Formula & Case & Method & Remark & sum of the two in-plane components of the infrared intensity per cell [km/mol] \\
\hline
clean (2 × 1) Si(001) surface & band of the bend of SiH bonded to Ge and two Si (2 modes per cell) at the reacting site after the step SiH3CH3(g) → SiH2CH3* + H* (at the two atoms of one dimer (bare Si and bare Ge)), 2.4 nm² cell & PBEsol & not checked against measurements; the product may have lower forms; rough, from few k-points & 490 \\
SiO2(101) (α-cristobalite, 4.9 single silanols/nm²) & band of the bend of CH bonded to two C and Ru (mixed with the C-C stretch of CH bonded to two C and Ru; wag of CH2 bonded to two C; the 2nd highest in wavenumber of 5 such; one mode per cell) at the reacting site after the step O-H* + Ru(EtCp)(dmpd) → O-Ru(EtCp)* + Hdmpd (dmpd = 2,4-dimethylpentadienyl), 1.6 nm² cell & PBEsol & not checked against measurements; the product may have lower forms; rough, from few k-points & 6.4 \\